{"formula": "Ag diffusion along the coincidence interface of Cu(111) with Ta-terminated trigonal Ta2N(0001)", "case": "13:9 surface unit cells, twist angle 13.9°, in-plane strain in Ta₂N of -1.2% and -1.2%", "xc": "GGA-PBEsol", "remark": "the same calculation in r2SCAN missed its lab check; an idealized interface", "migration barrier of the pair of substitutional Ag and a vacancy on Cu sites (along [-101]) [eV]": 1.48, "migration barrier of the pair of substitutional Ag and a vacancy on Cu sites (along [1-21]) [eV]": 1.48}